r2SCAN run on trigonal CaLaAu₂Ge₂ (P3̄m1, #164) finished: ρ = 8.57 g/cm3, energy relative to competing phases = 19 meV per atom, atomization energy per atom = 4.30 eV/atom, DOS at EF = 0.49 per eV per atom
r²SCAN+rVV10 run on orthorhombic EuO(OH) (Pmn2₁, #31) finished: ρ = 6.68 g/cm3, energy relative to competing phases = 26 meV per atom, atomization energy per atom = 5.05 eV/atom
r2SCAN run on Na2Au2In (P-3m1) finished: ρ = 7.87 g/cm3, atomization energy per atom = 2.59 eV/atom, DOS at EF = 0.40 per eV per atom
r²SCAN+rVV10 run on Tl3SbTeSe2 (P212121) finished: ρ = 7.65 g/cm3, energy relative to competing phases = 11 meV per atom, atomization energy per atom = 2.90 eV/atom
PBE run on ScSnS2Cl (Pnma), no spin finished: ρ = 3.13 g/cm3, atomization energy per atom = 4.36 eV/atom
r2SCAN run on hexagonal Mg₃TeS₂ (P6₁, #169) finished: ρ = 2.83 g/cm3, energy relative to competing phases = 49 meV per atom, atomization energy per atom = 3.64 eV/atom
r2SCAN run on rhombohedral SrC₆ (R3̄m, #166) finished: ρ = 3.33 g/cm3, atomization energy per atom = 6.86 eV/atom, DOS at EF = 0.22 per eV per atom
r²SCAN+U run on tetragonal Ba₂FeReO₆ (I4/mmm, #139) finished: ρ = 7.59 g/cm3, energy relative to competing phases = -32 meV per atom, DOS at EF = 0.28 per eV per atom